DFT results

Task: estimate the hybrid DFT (HSE06) result for interstitial Cu (Cu<sub>i</sub>) in magnesia (net charge: +2, unpaired electrons: 1) (remark: its small supercell probably lowers the symmetry; rough, as an atom is too loosely held to be harmonic).
Answer: minimum principal value of the onsite force-constant tensor Φ<sub>ii</sub> of the copper atom 12.6 eV/Å², on-site force constant of Cu along the intermediate principal axis 15.3 eV/Å² and on-site spring constant k<sub>max</sub> of copper in the direction of greatest stiffness 37.7 eV/Å²